Relaxed structures from a DFT study of Ge on Al's site next to Zn on Al's site in Al2O3 (R-3c)

They can include metastable forms, forms that only their symmetry keeps from distorting, and reference structures, such as a clean host or a free molecule. Many lattices were held, and may come from another functional. Learned potentials proposed many of the starting structures, and made any amorphous part.

A supercell with the defect (150 Al, 1 Ge, 228 O and 1 Zn atoms), relaxed in r2SCAN:
380
Lattice="4.7596 8.2438 12.9963 -4.7596 8.2438 -12.9963 -11.8989 6.8698 8.6642" pbc="T T T"
Al -4.76 8.244 -11.072
Al -7.139 9.618 -10.589
O -5.489 9.507 -9.746
Al -9.519 10.992 -8.907
Al -4.76 8.244 -8.424
O -3.839 6.87 -7.581
O -6.41 8.133 -7.581
O -4.031 9.729 -7.581
O -6.218 10.992 -7.581
Al -7.139 9.618 -6.743
Al -2.381 6.871 -6.258
Al -9.52 10.992 -6.259
Al -4.759 10.992 -6.259
O -3.302 5.496 -5.415
O -5.489 6.759 -5.415
O -7.868 8.355 -5.415
O -3.109 8.356 -5.414
O -5.681 9.618 -5.415
O -7.869 10.88 -5.415
O -3.11 10.88 -5.414
O -10.247 12.476 -5.413
O -5.488 12.476 -5.415
O -12.82 13.736 -5.408
Al -2.379 4.121 -4.574
Al -4.759 8.243 -4.58
Al -11.9 12.366 -4.575
Al -7.139 12.366 -4.58
Al -2.378 12.367 -4.576
Al -4.757 5.492 -4.095
Al -7.139 9.618 -4.097
Al -2.379 9.618 -4.091
Al -14.278 13.74 -4.09
Al -9.52 13.74 -4.091
Al -4.758 13.744 -4.096
O -4.029 6.981 -3.254
O -6.219 8.243 -3.251
O -8.789 9.508 -3.251
O -11.175 11.105 -3.257
O -6.409 11.102 -3.251
O -3.833 12.369 -3.257
O -6.411 13.63 -3.253
O -1.651 2.86 -3.248
O -1.652 5.385 -3.249
O -1.46 8.245 -3.248
O -4.035 9.507 -3.246
O -1.652 11.103 -3.248
O -13.358 12.365 -3.248
O -8.595 12.362 -3.245
O -11.168 13.628 -3.247
O -1.651 13.628 -3.249
O -13.549 15.225 -3.248
Al -7.13 6.859 -2.426
Al -2.376 6.869 -2.406
Al -9.533 10.989 -2.426
Al -4.755 11.005 -2.426
Al -11.899 15.115 -2.407
Al -7.14 15.118 -2.406
Al -2.379 4.121 -1.925
Al -4.755 8.225 -1.937
Al -11.903 12.368 -1.927
Al -7.125 12.379 -1.937
Al -2.375 12.368 -1.927
Al -14.279 16.488 -1.926
O -0.729 1.485 -1.082
O -0.729 4.011 -1.082
O -3.107 5.607 -1.084
O -5.684 6.851 -1.108
O -0.923 6.871 -1.083
O -7.874 8.142 -1.083
O -3.113 8.132 -1.085
O -10.263 9.74 -1.108
O -5.495 9.719 -1.083
O -0.728 9.729 -1.084
O -12.82 10.993 -1.083
O -8.049 10.991 -1.084
O -3.303 10.987 -1.089
O -10.242 12.254 -1.089
O -5.471 12.261 -1.108
O -0.729 12.254 -1.083
O -7.866 13.848 -1.085
O -12.627 13.851 -1.083
O -3.108 13.85 -1.084
O -15.2 15.114 -1.083
O -10.441 15.114 -1.084
O -5.682 15.115 -1.084
O -0.922 15.113 -1.083
O -12.628 16.376 -1.083
O -7.869 16.375 -1.083
Al -4.754 5.493 -0.242
Al -2.374 9.612 -0.239
Al -14.279 13.74 -0.241
Al -9.517 13.747 -0.239
Al -4.76 13.746 -0.242
Ge -7.139 9.618 -0.146
Al 0 2.748 0.241
Al -7.138 6.823 0.234
Al -2.381 6.87 0.245
Al -9.56 11.014 0.234
Al -4.719 11.016 0.234
Al 0.001 10.992 0.241
Al -11.9 15.114 0.241
Al -7.138 15.112 0.245
Al -2.379 15.113 0.242
O -6.379 8.304 1.007
O -8.657 9.616 1.008
O -6.381 10.933 1.007
O -1.651 2.637 1.083
O -4.029 4.233 1.082
O -6.216 5.481 1.081
O -1.459 5.496 1.084
O -4.032 6.759 1.081
O -1.646 8.355 1.078
O -3.83 9.622 1.073
O -11.184 10.887 1.081
O -1.648 10.882 1.081
O -13.551 12.478 1.083
O -8.797 12.482 1.073
O -4.018 12.486 1.081
O -10.979 13.741 1.081
O -6.217 13.738 1.081
O -1.456 13.74 1.083
O -13.551 15.003 1.082
O -8.792 15.006 1.077
O -4.031 15.004 1.082
O -11.17 16.599 1.083
O -6.411 16.597 1.084
O -1.651 16.599 1.083
O -13.357 17.861 1.083
O -8.597 17.861 1.082
Al -2.38 4.122 1.926
Al -9.505 8.238 1.931
Al 0.001 8.243 1.926
Al -4.762 8.258 1.931
Al -11.903 12.371 1.93
Al -7.151 12.356 1.931
Al -2.372 12.367 1.93
Al -14.278 16.488 1.924
Al -9.519 16.488 1.925
Al -4.759 16.487 1.926
Al -4.759 5.5 2.407
Al 0.002 5.496 2.407
Al -11.895 9.615 2.407
Al -2.378 9.614 2.412
Al -9.516 13.743 2.412
Al -4.764 13.738 2.407
Al 0.002 13.741 2.407
Al -11.898 17.861 2.407
Al -7.139 17.86 2.407
Zn -7.139 9.618 2.689
O -3.108 2.858 3.25
O -5.679 4.12 3.25
O -0.921 4.122 3.25
O -5.495 6.984 3.239
O -3.262 8.219 3.244
O -10.242 9.511 3.239
O -0.725 9.507 3.249
O -12.63 11.102 3.249
O -5.68 12.358 3.239
O -7.866 13.674 3.244
O -10.25 15.228 3.249
O -0.729 15.225 3.25
O -12.822 16.488 3.25
O -8.063 16.495 3.25
O -3.3 16.489 3.25
O -10.249 17.75 3.249
O -5.488 17.75 3.249
O -12.628 19.345 3.249
O -3.108 5.38 3.251
O -0.721 6.978 3.25
O -8.153 8.111 3.281
O -5.328 9.494 3.281
O -3.089 11.112 3.252
O -7.938 11.249 3.281
O -10.458 12.378 3.252
O -0.915 12.37 3.251
O -12.635 13.632 3.251
O -3.108 13.63 3.25
O -5.485 15.227 3.251
O -7.868 19.34 3.25
Al 0 2.748 4.09
Al -7.14 6.845 4.098
Al -2.37 6.863 4.09
Al -9.54 11.005 4.098
Al -4.737 11.003 4.098
Al 0.002 10.991 4.091
Al -11.899 15.115 4.091
Al -7.138 15.125 4.09
Al -2.38 15.114 4.09
Al -9.52 19.234 4.091
Al -2.381 4.121 4.572
Al -9.524 8.22 4.577
Al 0.001 8.244 4.573
Al -4.737 8.251 4.577
Al -11.904 12.37 4.574
Al -7.157 12.381 4.577
Al -2.373 12.367 4.573
Al -9.519 16.487 4.573
Al -4.758 16.487 4.572
Al -11.898 20.609 4.573
O -4.03 4.01 5.416
O 0.729 4.011 5.416
O -6.409 5.602 5.415
O -1.65 5.606 5.415
O -8.603 6.852 5.443
O -3.836 6.868 5.417
O 0.923 6.87 5.415
O -11.173 8.132 5.417
O -6.411 8.134 5.404
O -1.646 8.131 5.42
O -8.788 9.729 5.404
O -4.013 9.733 5.443
O 0.73 9.729 5.415
O -10.982 10.993 5.415
O -6.219 10.991 5.405
O -1.453 10.994 5.417
O -8.802 12.267 5.443
O -4.026 12.258 5.415
O 0.731 12.255 5.415
O -11.174 13.854 5.417
O -6.41 13.854 5.417
O -1.65 13.852 5.416
O -8.599 15.118 5.421
O -3.837 15.114 5.417
O -11.171 16.377 5.415
O -6.409 16.378 5.415
O -8.791 17.972 5.415
O -4.031 17.972 5.416
O -10.978 19.234 5.415
O -6.218 19.234 5.416
O -8.791 20.494 5.417
Al -4.76 5.497 6.257
Al 0.001 5.497 6.255
Al -11.898 9.617 6.258
Al -7.14 9.618 6.252
Al -2.372 9.618 6.263
Al -9.523 13.746 6.263
Al -4.76 13.739 6.257
Al 0.001 13.739 6.256
Al -11.898 17.861 6.257
Al -7.141 17.861 6.256
Al -7.146 6.869 6.74
Al -2.38 6.871 6.739
Al 2.379 6.87 6.738
Al -9.517 10.998 6.74
Al -4.756 10.987 6.74
Al 0.001 10.992 6.738
Al -11.899 15.114 6.739
Al -7.141 15.113 6.739
Al -2.38 15.113 6.737
Al -9.519 19.234 6.738
O -3.302 5.495 7.582
O 1.457 5.496 7.58
O -10.251 6.757 7.587
O -5.49 6.758 7.58
O -0.728 6.758 7.582
O -7.868 8.356 7.582
O -3.106 8.352 7.588
O 1.651 8.355 7.582
O -10.44 9.619 7.58
O -5.682 9.617 7.581
O -0.92 9.618 7.583
O -7.867 10.879 7.581
O -3.106 10.883 7.589
O 1.649 10.881 7.582
O -10.252 12.478 7.589
O -5.487 12.475 7.58
O -0.728 12.477 7.58
O -8.06 13.743 7.588
O -3.302 13.74 7.583
O -10.249 15.004 7.582
O -5.488 15.002 7.582
O -7.868 16.599 7.582
O -10.44 17.861 7.582
O -5.68 17.862 7.581
O -7.869 19.123 7.58
O -10.248 20.719 7.583
Al -9.519 8.244 8.422
Al -4.76 8.243 8.422
Al 0.001 8.244 8.423
Al -11.9 12.367 8.425
Al -7.139 12.365 8.422
Al -2.379 12.364 8.422
Al -9.52 16.487 8.424
Al -4.76 16.487 8.417
Al -11.899 20.61 8.424
Al -7.139 9.618 8.903
Al -2.381 9.618 8.907
Al 2.379 9.619 8.905
Al -9.519 13.738 8.907
Al -4.76 13.739 8.905
Al -7.144 17.861 8.901
O -4.031 6.979 9.747
O 0.729 6.981 9.747
O -10.978 8.245 9.748
O -6.217 8.244 9.747
O -1.457 8.244 9.748
O 3.3 8.243 9.747
O -8.79 9.507 9.747
O -4.031 9.506 9.748
O 0.729 9.507 9.747
O -11.171 11.103 9.748
O -6.41 11.103 9.746
O -1.65 11.102 9.748
O -8.596 12.365 9.748
O -3.838 12.367 9.75
O 0.921 12.366 9.748
O -11.17 13.629 9.748
O -6.408 13.629 9.748
O -1.65 13.623 9.739
O -8.791 15.225 9.747
O -10.977 16.488 9.748
O -6.219 16.486 9.743
O -8.79 17.75 9.747
O -11.169 19.347 9.747
O -11.17 21.872 9.748
O -4.028 15.228 9.751
Al 2.38 6.87 10.59
Al -9.519 10.991 10.589
Al -4.761 10.991 10.589
Al 0 10.991 10.59
Al -7.143 15.111 10.59
Al -9.52 19.235 10.59
Al -4.76 8.244 11.071
Al 0 8.244 11.071
Al -7.14 12.364 11.071
Al -2.38 12.36 11.069
Al -9.52 16.487 11.071
Al -4.778 16.493 11.06
O 1.65 8.132 11.914
O -10.248 9.729 11.914
O -5.489 9.729 11.913
O -0.73 9.728 11.914
O -8.061 10.991 11.913
O -3.301 10.991 11.913
O 1.457 10.992 11.914
O -10.247 12.254 11.914
O -5.489 12.253 11.912
O -0.73 12.253 11.913
O -7.867 13.851 11.913
O -3.112 13.856 11.907
O -10.439 15.114 11.914
O -5.68 15.117 11.911
O -7.869 16.375 11.912
O -10.247 17.973 11.913
O -10.247 20.499 11.914
Al -7.139 9.618 12.756
Al -2.381 9.616 12.756
Al 2.38 9.618 12.756
Al -9.518 13.74 12.755
Al -4.767 13.737 12.757
Al -7.145 17.858 12.754
Al -9.519 10.992 13.237
Al -4.76 10.991 13.238
Al -0.001 10.991 13.239
Al -7.139 15.115 13.241
Al -9.519 19.236 13.238
O 0.921 9.618 14.079
O -6.411 10.88 14.079
O -1.651 10.878 14.08
O -8.79 12.476 14.078
O -4.031 12.475 14.077
O -6.22 13.736 14.074
O -8.79 15.002 14.08
O -4.031 14.993 14.069
O -6.409 16.6 14.077
O -8.598 17.86 14.078
Al -7.14 12.365 14.921
Al -2.383 12.358 14.926
Al -9.519 16.488 14.922
Al -4.764 13.74 15.408
O -5.683 12.362 16.245
O -7.875 13.622 16.246
O -3.111 13.607 16.248
O -5.529 15.203 16.24
O -8.065 16.49 16.247
Al -7.15 15.109 17.086
Al -2.382 12.359 17.57
O -6.414 13.847 18.416
Al -4.763 13.733 19.26
Al -7.139 15.113 19.736

A supercell with the defect (151 Al, 228 O and 1 Zn atoms, charge -1), relaxed in r2SCAN:
380
Lattice="4.7596 8.2438 12.9963 -4.7596 8.2438 -12.9963 -11.8989 6.8698 8.6642" pbc="T T T"
Al -4.76 8.244 -11.071
Al -7.138 9.619 -10.59
O -5.489 9.505 -9.747
Al -9.517 10.992 -8.905
Al -4.76 8.244 -8.423
O -3.839 6.869 -7.583
O -6.412 8.132 -7.582
O -4.033 9.723 -7.581
O -6.222 10.985 -7.587
Al -7.139 9.618 -6.739
Al -2.379 6.871 -6.258
Al -9.521 10.991 -6.258
Al -4.763 11 -6.254
O -3.303 5.506 -5.413
O -5.49 6.76 -5.415
O -3.108 8.348 -5.413
O -7.87 8.353 -5.415
O -5.684 9.615 -5.415
O -7.877 10.874 -5.413
O -3.111 10.859 -5.411
O -10.25 12.476 -5.415
O -5.532 12.454 -5.417
O -12.818 13.74 -5.413
Al -2.378 4.133 -4.575
Al -4.759 8.244 -4.574
Al -2.381 12.35 -4.573
Al -11.899 12.364 -4.572
Al -7.149 12.362 -4.575
Al -4.76 5.496 -4.091
Al -7.139 9.617 -4.091
Al -2.381 9.614 -4.093
Al -14.28 13.74 -4.089
Al -9.52 13.741 -4.092
Al -4.763 13.718 -4.097
O -11.169 11.103 -3.25
O -1.651 13.627 -3.255
O -1.651 2.863 -3.246
O -1.65 5.387 -3.25
O -4.031 6.981 -3.248
O -6.219 8.243 -3.249
O -1.458 8.243 -3.249
O -8.79 9.506 -3.249
O -4.032 9.502 -3.247
O -6.416 11.098 -3.242
O -1.651 11.097 -3.248
O -3.845 12.349 -3.22
O -13.356 12.365 -3.249
O -8.601 12.365 -3.248
O -11.169 13.629 -3.249
O -6.414 13.626 -3.245
O -13.548 15.223 -3.248
Al -7.14 6.87 -2.406
Al -2.38 6.87 -2.406
Al -9.519 10.991 -2.406
Al -4.763 10.986 -2.402
Al -11.899 15.114 -2.406
Al -7.137 15.114 -2.408
Al -2.38 4.121 -1.925
Al -4.759 8.242 -1.926
Al -11.9 12.365 -1.925
Al -7.139 12.366 -1.926
Al -2.386 12.365 -1.928
Al -14.278 16.488 -1.925
O -0.727 1.483 -1.084
O -0.729 4.01 -1.084
O -3.109 5.608 -1.083
O -5.681 6.87 -1.082
O -0.921 6.869 -1.085
O -7.867 8.134 -1.084
O -3.109 8.132 -1.083
O -10.246 9.732 -1.084
O -5.489 9.727 -1.082
O -0.729 9.729 -1.084
O -12.82 10.994 -1.084
O -8.061 10.993 -1.082
O -3.301 10.988 -1.075
O -10.248 12.256 -1.083
O -5.493 12.253 -1.075
O -0.731 12.254 -1.084
O -12.627 13.85 -1.082
O -7.869 13.851 -1.081
O -3.109 13.852 -1.081
O -15.2 15.112 -1.084
O -10.44 15.113 -1.083
O -5.681 15.116 -1.083
O -0.922 15.112 -1.082
O -12.626 16.373 -1.084
O -7.869 16.376 -1.081
Al -4.758 5.496 -0.24
Al -7.14 9.618 -0.241
Al -2.378 9.617 -0.239
Al -14.279 13.738 -0.241
Al -9.52 13.74 -0.241
Al -4.759 13.74 -0.243
Al 0 2.748 0.24
Al -7.139 6.869 0.241
Al -2.377 6.87 0.242
Al -9.521 10.99 0.241
Al -4.758 10.992 0.242
Al 0 10.991 0.24
Al -11.9 15.115 0.241
Al -7.139 15.114 0.24
Al -2.379 15.114 0.235
O -1.651 2.636 1.083
O -4.03 4.234 1.084
O -6.216 5.496 1.083
O -1.46 5.493 1.077
O -4.03 6.759 1.082
O -6.408 8.355 1.082
O -1.651 8.359 1.077
O -8.594 9.619 1.083
O -3.839 9.618 1.085
O -11.168 10.884 1.082
O -6.41 10.881 1.084
O -1.651 10.882 1.082
O -13.55 12.477 1.083
O -8.79 12.477 1.082
O -4.031 12.478 1.085
O -10.977 13.74 1.083
O -6.219 13.741 1.084
O -1.459 13.74 1.083
O -13.551 15.001 1.083
O -8.79 15.003 1.083
O -4.031 15.003 1.083
O -11.168 16.596 1.082
O -6.41 16.598 1.085
O -1.651 16.598 1.083
O -13.356 17.851 1.077
O -8.595 17.862 1.084
Al -2.377 4.124 1.927
Al -9.518 8.242 1.924
Al -4.759 8.244 1.926
Al 0.004 8.242 1.927
Al -11.899 12.363 1.925
Al -7.139 12.366 1.925
Al -2.379 12.366 1.925
Al -14.281 16.488 1.924
Al -9.521 16.489 1.925
Al -4.758 16.487 1.925
Al -4.758 5.495 2.408
Al 0.008 5.5 2.414
Al -11.905 9.612 2.404
Al -7.138 9.618 2.407
Al -2.379 9.617 2.407
Al -9.519 13.74 2.407
Al -4.759 13.74 2.406
Al 0.001 13.739 2.407
Al -11.9 17.87 2.404
Al -7.137 17.861 2.406
O -3.11 2.858 3.248
O -5.679 4.122 3.25
O -0.923 4.122 3.247
O -7.864 5.384 3.249
O -3.111 5.383 3.249
O -5.489 6.981 3.249
O -0.752 6.986 3.22
O -3.305 8.245 3.248
O -10.247 9.509 3.248
O -5.489 9.508 3.249
O -0.735 9.511 3.246
O -7.868 11.104 3.249
O -3.11 11.104 3.248
O -10.438 12.367 3.25
O -5.681 12.366 3.249
O -0.923 12.366 3.248
O -12.627 13.629 3.249
O -7.867 13.629 3.249
O -5.488 15.224 3.25
O -0.73 15.224 3.249
O -12.818 16.486 3.248
O -8.059 16.486 3.249
O -3.301 16.487 3.249
O -5.487 17.749 3.249
O -12.63 19.342 3.249
O -8.054 8.248 3.25
O -12.622 11.108 3.25
O -3.109 13.629 3.25
O -10.247 15.222 3.25
O -10.246 17.743 3.25
O -7.858 19.343 3.252
Al 0.003 2.749 4.094
Al -7.139 6.87 4.09
Al -2.377 6.869 4.09
Al -9.52 10.991 4.09
Al -4.759 10.991 4.092
Al 0 10.989 4.094
Al -11.899 15.114 4.09
Al -7.14 15.114 4.092
Al -2.379 15.114 4.092
Al -9.511 19.228 4.089
Al -2.376 4.124 4.577
Al -9.515 8.244 4.571
Al -4.757 8.243 4.574
Al -0.001 8.24 4.564
Al -11.897 12.366 4.572
Al -7.14 12.366 4.573
Al -2.379 12.366 4.573
Al -9.52 16.486 4.572
Al -4.759 16.488 4.573
Al -11.878 20.617 4.568
O 0.859 6.85 5.337
O -4.031 4.009 5.416
O 0.725 3.997 5.408
O -6.408 5.607 5.416
O -1.657 5.606 5.416
O -8.592 6.871 5.417
O -3.841 6.87 5.414
O -11.164 8.135 5.416
O -6.408 8.134 5.415
O -1.66 8.138 5.409
O -8.789 9.73 5.414
O -4.033 9.731 5.415
O 0.719 9.739 5.408
O -10.976 10.992 5.415
O -6.219 10.992 5.414
O -1.463 10.997 5.416
O -8.79 12.255 5.414
O -4.032 12.256 5.413
O 0.725 12.262 5.41
O -11.169 13.851 5.414
O -6.41 13.851 5.414
O -1.653 13.852 5.415
O -8.598 15.113 5.414
O -3.839 15.113 5.415
O -11.17 16.376 5.415
O -6.41 16.376 5.414
O -8.788 17.97 5.414
O -4.032 17.971 5.415
O -10.973 19.234 5.418
O -6.217 19.235 5.415
O -8.782 20.496 5.423
Al 0.026 5.509 6.248
Al -4.757 5.497 6.257
Al -11.9 9.616 6.256
Al -7.139 9.618 6.258
Al -2.378 9.619 6.257
Al -9.52 13.739 6.259
Al -4.76 13.739 6.258
Al 0 13.739 6.257
Al -11.899 17.863 6.256
Al -7.139 17.861 6.259
Al -7.138 6.871 6.738
Al -2.372 6.867 6.736
Al -9.519 10.992 6.739
Al -4.76 10.992 6.739
Al 0.01 10.991 6.742
Al -11.899 15.114 6.739
Al -7.14 15.113 6.74
Al -2.38 15.114 6.739
Al -9.519 19.236 6.739
Zn 2.38 6.87 6.911
O 1.368 5.372 7.617
O -3.309 5.498 7.583
O -10.245 6.761 7.59
O -5.491 6.76 7.583
O -0.731 6.762 7.582
O -7.867 8.355 7.581
O -3.112 8.354 7.581
O 1.588 8.495 7.617
O -10.44 9.618 7.58
O -5.681 9.617 7.58
O -0.939 9.63 7.585
O -7.867 10.88 7.579
O -3.116 10.884 7.583
O 1.653 10.929 7.579
O -10.248 12.476 7.578
O -5.489 12.477 7.579
O -0.73 12.48 7.581
O -8.06 13.739 7.578
O -3.302 13.739 7.581
O -10.248 15.003 7.578
O -5.488 15.003 7.578
O -7.869 16.599 7.579
O -10.441 17.862 7.58
O -5.681 17.861 7.58
O -7.867 19.123 7.581
O -10.244 20.718 7.589
Al -9.519 8.245 8.425
Al -4.759 8.244 8.422
Al -0.013 8.253 8.424
Al -11.899 12.365 8.427
Al -7.139 12.366 8.427
Al -2.38 12.366 8.423
Al -9.52 16.488 8.427
Al -4.761 16.487 8.424
Al -11.899 20.609 8.422
Al -7.14 9.619 8.907
Al -2.383 9.622 8.904
Al 2.363 9.632 8.9
Al -9.519 13.74 8.908
Al -4.76 13.739 8.906
Al -7.141 17.86 8.907
O -4.031 6.981 9.748
O 0.728 6.982 9.742
O -10.979 8.243 9.747
O -6.218 8.244 9.747
O -1.463 8.247 9.749
O 3.303 8.245 9.742
O -8.793 9.504 9.741
O -4.032 9.507 9.747
O -11.17 11.101 9.742
O -6.407 11.104 9.741
O -1.654 11.107 9.749
O -8.595 12.364 9.738
O -3.838 12.367 9.748
O -11.172 13.627 9.738
O -6.408 13.629 9.742
O -1.651 13.63 9.747
O -8.79 15.227 9.737
O -4.028 15.225 9.745
O -10.979 16.489 9.743
O -6.214 16.486 9.741
O -8.792 17.753 9.742
O -11.171 19.347 9.747
O -11.171 21.872 9.748
O 0.718 9.521 9.776
O 0.92 12.374 9.755
Al 2.38 6.87 10.577
Al -9.519 10.996 10.591
Al -4.763 10.993 10.591
Al -0.004 10.998 10.595
Al -7.143 15.111 10.591
Al -9.519 19.232 10.591
Al -4.759 8.245 11.071
Al 0.003 8.25 11.069
Al -7.147 12.37 11.079
Al -2.382 12.366 11.071
Al -9.519 16.479 11.079
Al -4.761 16.488 11.071
O 1.652 8.132 11.915
O -10.249 9.722 11.91
O -5.486 9.727 11.913
O -0.733 9.73 11.922
O -8.053 10.969 11.883
O -3.301 10.991 11.913
O 1.458 10.996 11.921
O -10.243 12.248 11.899
O -5.488 12.253 11.912
O -0.731 12.256 11.916
O -7.865 13.858 11.899
O -3.108 13.852 11.913
O -10.449 15.113 11.899
O -5.674 15.116 11.909
O -7.852 16.394 11.883
O -10.247 17.974 11.911
O -10.248 20.499 11.912
Al -7.139 9.62 12.754
Al -2.382 9.619 12.756
Al 2.381 9.618 12.754
Al -9.519 13.74 12.835
Al -4.762 13.741 12.758
Al -7.142 17.86 12.755
Al -9.515 10.992 13.228
Al -4.763 10.994 13.241
Al 0 10.991 13.239
Al -7.142 15.117 13.228
Al -9.519 19.232 13.241
O -8.741 12.432 14.001
O -8.776 15.067 14.001
O 0.922 9.617 14.081
O -6.406 10.876 14.08
O -1.65 10.881 14.081
O -4.022 12.477 14.074
O -6.204 13.743 14.072
O -4.024 15.004 14.08
O -6.401 16.605 14.073
O -8.596 17.867 14.08
Al -7.163 12.382 14.913
Al -2.38 12.366 14.922
Al -9.521 16.459 14.913
Al -4.765 13.732 15.406
O -5.64 12.339 16.242
O -5.468 15.233 16.25
O -8.056 16.488 16.246
O -7.716 13.612 16.281
Al -7.125 15.12 17.088
Al -2.379 12.366 17.57
O -6.392 13.853 18.44
Al -4.753 13.739 19.259
Al -7.135 15.108 19.733
